First-principles data

formula; space group; functional; hole mass (along c) [m_e]; hole mass (along b) [m_e]
barium tin hydroxide; P2₁/c; DFT-r2SCAN; 4.9; 13